{"formula": "CuF6Li3", "sg": "R-3", "xc": "DFT-r2SCAN", "largest atomic magnetic moment [μB]": 1.22, "magnetization [T]": 0.00, "E(lowest non-FM order) − E(FM) [meV per magnetic atom]": -1}